DD-RSH-CAM run on Ba2La4SO7 in R3m, +4.5% biaxial strain in the (0001) plane finished: calculated band gap = 5.57 eV